Q: What does HSE06 give for La3Ni4Si2 [C2/m] (remark: doubtful: it includes the strain energy of another functional's geometry)?
A: The formation energy is -0.60 eV/atom.